LDA run on anatase TiO₂ in No. 141 finished: energy relative to the Pbca structure = 3.93 meV/atom
MACE-MPA-0+D3(BJ) (machine-learned potential) run on ferroelectric orthorhombic HfO₂ finished: energy relative to the Pbca structure = 6.54 meV/atom
PET-MAD-S 1.6 (machine-learned potential) run on PdS₂ in No. 194 (remark: doubtful: it includes the strain energy of another functional's geometry) finished: energy relative to the Pbca structure = 479.9 meV/atom